{"formula": "hcp-Ru STGB (11-21)[1-100] with Ag solute", "case": "optimal segregation site, A = 0.84 nm² per solute atom", "xc": "DFT-r2SCAN", "nearest Ru neighbour distance from the Ag solute [Å]": 2.60, "Ag solute charge from Bader analysis [e]": -0.12, "Voronoi cell volume of the Ag solute [Å³]": 14.5}